Calculations on Ba2SrO3 (Immm) (Immm order) with rigid-ion Morse (force field) yield a volume of 19.5 Å³ per atom.